crystal; symmetry; case; theory; remark; result
wurtzite gallium nitride; -; Nᵢ-Sc_Ga associate, charge -1, C1 symmetry, local vibrational mode: the 5th highest of 5, in a phonon gap; DFT (r2SCAN); "its lab check passed, but had no case like this; the structure may be metastable in r2SCAN"; "ν_harm(¹⁵N) − ν_harm(¹⁴N) for isotopic substitution of the defect N -3.7 1/cm; harmonic mode shift Δν on ¹⁵N labelling of one ¹⁴N site 1.45 Å away from the defect N -5.2 1/cm"
cubic C (carbon); Fd-3m, no. 227; Hᵢ-Cᵢ associate, charge 0, Cs symmetry, local vibrational mode: the 3rd highest of 7, a bend or wag of H across its bond to C; DFT (r2SCAN); -; "harmonic isotope shift ν(¹³C) − ν(¹²C) for substitution of the defect C atom -15.0 1/cm; Δω_harm (¹²C→¹³C, one C at 1.31 Å from defect C) -12.7 1/cm"
α-aluminum oxide; R-3c, no. 167; C_O-C_Al associate, charge 0, C1 symmetry, local vibrational mode: the 2nd highest of 3; DFT (r2SCAN); its lab check passed, but had no case like this; "¹²C→¹³C isotope shift of the harmonic frequency with both defect C atoms substituted -28.2 1/cm; ¹⁶O → ¹⁸O isotope shift of the harmonic frequency for an O atom 1.37 Å from the defect C atom -9.1 1/cm"
zinc-blende ZnSe; F-43m; Al on Zn's site next to interstitial H, charge 0, C3v symmetry, local vibrational mode: the 2nd highest of 3, a bend or wag of H across its bond to Al, 2-fold degenerate; DFT (r2SCAN); -; "harmonic frequency shift on replacing the defect's hydrogen with deuterium -235.2 1/cm; harmonic H/D frequency ratio with the defect's H replaced by D 1.404"
zinc-blende indium phosphide; -; N_P-Mg_In associate, charge -1, C3v symmetry, local vibrational mode: the 3rd highest of 4, in a phonon gap; DFT (r2SCAN); its lab check passed, but had no case like this; "ν_harm(¹⁵N) − ν_harm(¹⁴N) for isotopic substitution of the defect N -0.4 1/cm; harmonic isotopic frequency shift on replacing ²⁴Mg with ²⁶Mg at the defect's Mg site -4.0 1/cm"
ordered Hf₀.₅Zr₀.₅O₂; Pc, no. 7; Ti_Hf-N_O associate, polar orthorhombic phase, Hf and Zr in alternate (001) planes, charge +1, at a 3-fold site of O, C1 symmetry, local vibrational mode: the only one, mainly a stretch of O-N; DFT (r2SCAN); "its lab check passed, but had no case like this; may lie within the host's longitudinal optical band"; "ν_harm(¹⁵N) − ν_harm(¹⁴N) for isotopic substitution of the defect N -14.0 1/cm; ¹⁶O → ¹⁸O isotope shift of the harmonic frequency for an O atom 1.50 Å from the defect N atom -15.6 1/cm"
hexagonal La2O3; P-3m1; Al on La's site next to Hf on La's site, charge +1, C1 but nearly Cs symmetry, local vibrational mode: the 2nd highest of 5, mainly a stretch of O-Al; DFT (r2SCAN); its lab check passed, but had no case like this; ¹⁶O → ¹⁸O isotope shift of the harmonic frequency for an O atom 1.78 Å from the defect Al atom -20.1 1/cm
4H-silicon carbide; -; P_C-Mg_Si associate, 4H polytype, charge -1, C3v symmetry, local vibrational mode: the 4th highest of 5, mostly of atoms other than the defect's Mg, 2-fold degenerate, in a phonon gap; DFT (r2SCAN); its lab check passed, but had no case like this; harmonic isotopic frequency shift on replacing ²⁴Mg with ²⁶Mg at the defect's Mg site -1.4 1/cm
zincite (zinc oxide); -; V_Zn-Si_Zn associate, charge 0, C1 symmetry, local vibrational mode: the 2nd highest of 5 found about its light atoms, mainly a stretch of O-Si; DFT (r2SCAN); "its lab check passed, but had no case like this; further local modes may be missing"; "²⁸Si→³⁰Si isotope shift of the harmonic frequency for the defect's Si atom -12.0 1/cm; ¹⁶O → ¹⁸O isotope shift of the harmonic frequency for an O atom 1.67 Å from the defect Si atom -13.9 1/cm"
o-hafnia; Pca2₁, no. 29; Hᵢ-Sr_Hf associate, charge -3, C1 symmetry, local vibrational mode: the highest of 3; DFT (r2SCAN); -; "harmonic frequency shift on replacing the defect's hydrogen with deuterium -423.1 1/cm; harmonic H/D frequency ratio with the defect's H replaced by D 1.398"
cubic BAs; F-43m; C on As's site next to C on As's site, charge 0, Cs symmetry, local vibrational mode: the 10th highest of 12 found about its light atoms, in a phonon gap; DFT (r2SCAN); "its lab check passed, but had no case like this; the structure may be metastable in r2SCAN; a nearby empty level may soften the modes too much; further local modes may be missing"; ¹²C→¹³C isotope shift of the harmonic frequency with both defect C atoms substituted -7.2 1/cm
Cu2O; Pn-3m; vacancy of Cu next to interstitial H, charge 0, C3v symmetry, local vibrational mode: the highest of 5, mainly a stretch of O-H; DFT (r2SCAN); may depend on the cell's size and k-points; "harmonic frequency shift on replacing the defect's hydrogen with deuterium -651.7 1/cm; harmonic H/D frequency ratio with the defect's H replaced by D 1.359; ¹⁶O → ¹⁸O isotope shift of the harmonic frequency for an O atom 1.03 Å from the defect H atom -10.7 1/cm"
zinc-blende gallium arsenide; F-43m, no. 216; Liᵢ-Ga_As associate, charge 0, Cs but nearly C3v symmetry, local vibrational mode: the 3rd highest of 4; DFT (r2SCAN); a nearby empty level may soften the modes too much; Δω_harm (⁷Li → ⁶Li at the defect) 24.9 1/cm
2H-molybdenum disulphide; -; Se_S-C_S associate, 2H polytype, at the measured lattice, charge 0, C3v symmetry, local vibrational mode: the highest of 3, 2-fold degenerate; DFT (r2SCAN); -; harmonic isotope shift ν(¹³C) − ν(¹²C) for substitution of the defect C atom -22.9 1/cm
cubic scandia; Ia-3, no. 206; Hᵢ-Mg_Sc associate, charge 0, C1 symmetry, local vibrational mode: the highest of 3, mainly a stretch of O-H; DFT (r2SCAN); rough, as the stretch pulls hard on its neighbours; "harmonic frequency shift on replacing the defect's hydrogen with deuterium -759.8 1/cm; harmonic H/D frequency ratio with the defect's H replaced by D 1.367; ¹⁶O → ¹⁸O isotope shift of the harmonic frequency for an O atom 1.01 Å from the defect H atom -10.4 1/cm"
zinc-blende GaP; F-43m; N on P's site next to Si on Ga's site, charge -1, Cs symmetry, local vibrational mode: the highest of 8, shared by the defect's N and Si; DFT (r2SCAN); -; "²⁸Si→³⁰Si isotope shift of the harmonic frequency for the defect's Si atom -6.3 1/cm; ν_harm(¹⁵N) − ν_harm(¹⁴N) for isotopic substitution of the defect N -20.9 1/cm"